Simulation summary

LaHg (P4/mmm), Al substituting for Hg, under +3% of biaxial strain in the (001) plane, 1 in 16 by r2SCAN => density of states within about 0.4 eV of the Fermi energy 1.061 states/eV per atom
zirconium ditelluride (P-3m1, No. 164), neutral Zr self-interstitial, under +1% of biaxial strain in the (0001) plane, 27-atom cell by PBE+D3(BJ) => density of states within about 0.4 eV of the Fermi energy 0.409 states/eV per atom
WC-type niobium nitride (P-6m2, No. 187), Zr substitutional on Nb, 1 in 18 by PBE => density of states within about 0.4 eV of the Fermi energy 0.185 states/eV per atom
dhcp aluminum, neutral H interstitial, 48-atom cell by r2SCAN => density of states within about 0.4 eV of the Fermi energy 0.332 states/eV per atom
VNb4TaN6 (P-6, No. 174) by LDA => density of states within about 0.4 eV of the Fermi energy 0.215 states/eV per atom, enthalpy of mixing ΔH_mix from the P-6 end members Ta5VN6 and Nb5VN6 1.006 meV/atom
TiNb2Mo4 (Cm) by PBE => density of states within about 0.4 eV of the Fermi energy 0.834 states/eV per atom
fcc copper, neutral single vacancy, 27-atom cell by PBE+D3 => density of states within about 0.4 eV of the Fermi energy 0.271 states/eV per atom
Al2Ta3Ti3C4 (P3m1, No. 156) by MS2 => density of states within about 0.4 eV of the Fermi energy 0.357 states/eV per atom
Fe3CoPtNi (P3m1), neutral Co-on-Fe antisite (next to 3 Co, 6 Fe, 3 Ni and 2 Pt), 36-atom cell by LDA => density of states within about 0.4 eV of the Fermi energy 0.962 states/eV per atom, electron spin polarization in an energy window around E_F -7.91 %, maximum spin magnetic moment on a single atom 2.530 μ_B
titanium monoboride (Pnma, No. 62) by SCAN => density of states within about 0.4 eV of the Fermi energy 0.492 states/eV per atom
GaLi2PTe (P4/mmm, No. 123), Sn substitutional on P, 1 in 5 by LAK (remark: doubtful) => density of states within about 0.4 eV of the Fermi energy 0.212 states/eV per atom
Sn2Ge3 (Cm) by r²SCAN+D3(BJ) => density of states within about 0.4 eV of the Fermi energy 0.058 states/eV per atom
C14 Laves phase Fe2Ta, Nb substitutional on Ta, 1 in 12 by r2SCAN => density of states within about 0.4 eV of the Fermi energy 0.905 states/eV per atom, electron spin polarization in an energy window around E_F 19.43 %, M_tot per cell 48.85 μ_B, maximum spin magnetic moment on a single atom 2.433 μ_B
FeCo (Pm-3m, No. 221), neutral antisite Co on the Fe sublattice, 32-atom cell by PBEsol => density of states within about 0.4 eV of the Fermi energy 0.793 states/eV per atom, electron spin polarization in an energy window around E_F -59.14 %, M_tot per cell 69.98 μ_B, maximum spin magnetic moment on a single atom 2.711 μ_B
WTaN2 (Pmm2, No. 25), Ru substitutional on Ta (site 2 of 2), 1 in 6 by PBE => density of states within about 0.4 eV of the Fermi energy 0.380 states/eV per atom
Mn3PtNi2Sb3 (P3m1), neutral Mn vacancy (next to 4 Ni), 36-atom cell by PBEsol => density of states within about 0.4 eV of the Fermi energy 0.350 states/eV per atom, electron spin polarization in an energy window around E_F 58.38 %, M_tot per cell 41.2 μ_B, maximum spin magnetic moment on a single atom 3.522 μ_B
lautite (CuAsS) by PBE => density of states within about 0.4 eV of the Fermi energy 0.102 states/eV per atom
Pd2BaPSb (P4mm, No. 99) by PBEsol (remark: doubtful) => density of states within about 0.4 eV of the Fermi energy 0.428 states/eV per atom
rock-salt lutetium monoselenide (Fm-3m, No. 225) by PBE => density of states within about 0.4 eV of the Fermi energy 0.497 states/eV per atom
palladium (Fm-3m, No. 225) by LDA (remark: doubtful) => density of states within about 0.4 eV of the Fermi energy 1.586 states/eV per atom
Cu9NiPt2 (P4/mmm, No. 123) by PBE (remark: doubtful) => density of states within about 0.4 eV of the Fermi energy 0.477 states/eV per atom
LiIn (Pm-3m), neutral Li vacancy, 32-atom cell by SCAN => density of states within about 0.4 eV of the Fermi energy 0.291 states/eV per atom
Heusler InAu2Lu by r2SCAN => density of states within about 0.4 eV of the Fermi energy 0.343 states/eV per atom
Ag5CuSn2 (Pm) by PBEsol => density of states within about 0.4 eV of the Fermi energy 0.263 states/eV per atom